Computed values

Task: estimate the harmonic transition-state theory on RPBE//rev-vdW-DF2 result for the reaction Ir(EtCp)(cod)* → Ir(cyclo[CCH2CH2CHCHCH2CH2CH])(EtCp)* + H* on Ir(211) (cod: 1,5-cyclooctadiene) (remark: an adsorbate's ring lies on the surface, and has nearly left its metal).
Answer: base-10 logarithm of the forward reaction rate constant in s⁻¹ at 200 °C 13.0, base-10 logarithm of the forward reaction rate constant in s⁻¹ at 300 °C 13.1, base-10 logarithm of the forward reaction rate constant in s⁻¹ at 400 °C 13.1 and base-10 logarithm of the per-site reverse rate constant in s⁻¹ at 300 °C and unit coverages -4.9

Q: What does harmonic transition-state theory on optB88-vdW//rev-vdW-DF2 give for the reaction Rh(EtCp)(cod)* → Rh(cyclo[C(CHCH3)CHCHCHCH])(cod)* + H* on Rh(211) precovered with 1.1 (EtCp) per nm² (1.78 nm² cell, cod: 1,5-cyclooctadiene) (remark: the same calculation in rev-vdW-DF2 missed its lab check on clean surfaces' barriers; an adsorbate's ring lies on the surface, and has nearly left its metal; may be too fast, as any rise to the separated fragments isn't counted)?
A: The base-10 logarithm of the forward reaction rate constant in s⁻¹ at 200 °C is 3.8, the base-10 logarithm of the forward reaction rate constant in s⁻¹ at 300 °C is 5.2 and the base-10 logarithm of the forward reaction rate constant in s⁻¹ at 400 °C is 6.2.